First-principles data

* amorphous HfO2 with 6.7 OH/nm², reaction O-H* + HfCp(NMe2)3 → O-Hf(C5H5)(NMe2)2* + HNMe2 (HfCp(NMe2)3 = (cyclopentadienyl)tris(dimethylamido)hafnium) at a full inhibitor layer of 1-hexyne (bound by BuCCH + OH* → C6H9* + H2O; 5.0 per nm²), lateral cell area: 1.19 nm²: optB88-vdW//r²SCAN+rVV10 (remark: not checked against measurements; from a constrained structure, not a true saddle; one patch of a glass that a learned potential made) transition-state energy relative to the separated reactants 6.99 eV, activation energy from the adsorbed state 8.13 eV, transition-state energy difference between the inhibited and uninhibited surfaces (inhibited − uninhibited, each at its best site) 8.72 eV
* TiN(111), with a full layer of NH in the places of the next N, reaction N-H* + MoF6 → N-MoF5* + HF, 0.93 nm² cell, gas at 10 Pa: transition-state theory on r²SCAN+rVV10 (remark: this method missed its lab check on sticking probabilities; crowded by its periodic images; the adsorbed molecule is an ion) kB T² d ln k/dT for the reaction from the adsorbed state at 250 °C 1.57 eV, log10(ν / s⁻¹) of the reaction out of the adsorbed state at 250 °C 10.8, common logarithm of the forward reaction rate coefficient (per second, from the adsorbed state) at 250 °C -4.3